Calculated properties

antipolar orthorhombic (Pbca) HfO2 with Si on 3.12% of the cation sites and Ce on 3.12% of the cation sites, stress-free, one quasi-random Hf30SiCeO64 cell
functional: r2SCAN+rVV10
ECN(Si): 4.7
d_mean(Si), bond length: 1.770 Å
ECN(Hf): 6.8
d_mean(Hf), bond length: 2.133 Å
ECN(Ce): 6.7
d_mean(Ce), bond length: 2.252 Å